Simulation summary

crystal, symmetry, functional, net magnetic moment μ [μ_B/atom]
LaCrIr, P21, DFT (PBE), 0.0